## pristine NiSi(010) in the Pnma setting with b as the smallest lattice parameter, C atom (in CH3Cl2Si; bonded to 3 H and Si) of reacted SiMeCl3 (split into CH3Cl2Si (on Ni and Si) and Cl (on Si)), adsorbate coverage of 0.89 per nm²
r2SCAN+rVV10 results
remark: the thin slab distorts; the surface is metastable, as it has a lower form; other products may be lower
bond length C-H: 1.09 Å
bond length C-Si: 1.85 Å
height above the adsorbate-free surface's top heavy atom: 3.6 Å

## pristine surface of amorphous InGaZnO4, C atom (in C4H10In; bonded to 3 H and C; one of 2 alike) of reacted InEt3 (split into C4H10In (on O) and C2H5 (on In)), adsorbate coverage of 0.86 per nm²
r2SCAN+rVV10 results
remark: one small patch, and a learned potential made the glass; other products may be lower
bond length C-H: 1.09 Å
bond length C-C: 1.52 Å
height above the adsorbate-free surface's top heavy atom: 2.9 Å

## a-Al2O3 (7.2 OH/nm²), C atom (bonded to H, 2 C and Hf; one of 10 alike) of intact adsorbed HfCp2Cl2, adsorbate coverage of 0.90 per nm²
r2SCAN+rVV10 results
remark: one small patch, and a learned potential made the glass; the surface is metastable, as it has a lower form
bond length C-H: 1.08 Å
shortest bond length C-C: 1.41 Å
longest bond length C-C: 1.42 Å
bond length C-Hf: 2.53 Å
height above the adsorbate-free surface's top heavy atom: 2.4 Å

## gaseous 1-isopropylcyclopentadiene (iPrCpH), C atom (bonded to H and 3 C), in the isolated-molecule limit
r2SCAN+rVV10 results
bond length C-H: 1.10 Å
shortest bond length C-C: 1.50 Å
longest bond length C-C: 1.53 Å